Computed values

| Compound | System | Functional | Rh-C separation at the saddle point for the dissociating bond [angstrom] | Imaginary frequency of the transition state (magnitude, rigid slab) [cm-1] | net Bader charge of the adsorbate at the transition state [e] | ΔZPE‡ (forward) [eV] |
|---|---|---|---|---|---|---|
| reaction Rh(acac)(CO)2* → Rh(acac)(CO)* + CO* on Rh(111) precovered with 10.2 Si per nm² | 1.57 nm² cell, acac: acetylacetonate | rev-vdW-DF2 | 3.89 | 135 | -1.82 | -0.05 |